Calculated properties

At the PBEsol on HSE06 geometries level, Co on Zn's site in wurtzite ZnO [P63mc] (charge +1, spin 2, about Cs symmetry, nucleus: Co with 4 O at 1.86 to 1.89 Å, part of the defect and with the most spin) (remark: not a gapped ground state in this method) shows a Voronoi spin population of the atom of 2.859 electrons.
According to DD-PBE0 on HSE06 geometries, a vacancy–phosphorus defect pair (VSi–PSi) in 4H-silicon carbide (4H polytype, charge -1, spin 1, on the hexagonal site of Si and the quasi-cubic site of Si, about Cs symmetry, nucleus: Si with 4 C at 1.83 to 1.92 Å, 1.83 Å from the atom with the most spin, mean of 2 alike) has a Voronoi spin population of the atom of 0.018 electrons.
At the HSE level, interstitial Os in diamond cubic Si [Fd-3m] (charge +1, spin 1/2, about D2d symmetry, nucleus: Si with 4 Si at 2.35 Å, 5.95 Å from the atom with the most spin, mean of 4 alike) (remark: sensitive to the k-mesh) shows a Voronoi spin population of the atom of 0.007 electrons, an atomic s spin population ρs (PAW sphere) of 0.001 electrons and a net p-electron spin within the atom's projector augmented-wave sphere of 0.002 electrons.
At the r²SCAN on HSE06 geometries level, C on O's site in monoclinic ZrO2 [P21/c] (charge +1, spin 1/2, on the O site with 3 Zr at a mean 2.09 Å, about C1 symmetry, nucleus: C with 1 O at 1.38 Å and 3 Zr at 2.28 to 2.50 Å, part of the defect and with the most spin) (remark: this charge is never the stable one) shows a Voronoi spin population of the atom of 0.621 electrons.
At the r²SCAN on HSE06 geometries level, a lithium–vacancy defect pair (Li_i–V_Si) in alpha-quartz silica (charge -2, spin 1/2, about C1 symmetry, nucleus: Si with 4 O at 1.59 to 1.65 Å, 3.59 Å from the atom with the most spin) (remark: HSE06, which gave the structure, may spread the hole too far) shows a Voronoi spin population of the atom of 0.010 electrons.
According to DD-PBE0 on HSE06 geometries, an iron dopant on a silicon site (FeSi) in Si2N2O (disilicon dinitride oxide) [Cmc21] (charge -2, spin 2, about C1 symmetry, nucleus: Fe with 1 O at 1.88 Å and 3 N at 1.98 Å, part of the defect and with the most spin) has a Voronoi spin population of the atom of 3.650 electrons.
At the r²SCAN on HSE06 geometries level, a boron dopant on a hafnium site (BHf) in monoclinic hafnium oxide [P21/c] (charge 0, spin 1/2, about C1 symmetry, nucleus: Hf with 7 O at 2.03 to 2.25 Å, 4.22 Å from the atom with the most spin) shows a Voronoi spin population of the atom of 0.008 electrons.
At the HSE level, a nickel dopant on a gallium site (NiGa) in GaN (gallium nitride) (charge -1, spin 1, about C1 symmetry, nucleus: Ni with 4 N at 2.01 to 2.03 Å, part of the defect and with the most spin) shows a Voronoi spin population of the atom of 1.729 electrons, an atomic s spin population ρs (PAW sphere) of 0.007 electrons, a net p-electron spin within the atom's projector augmented-wave sphere of 0.025 electrons and an atomic d spin population ρd (PAW sphere) of 1.631 electrons.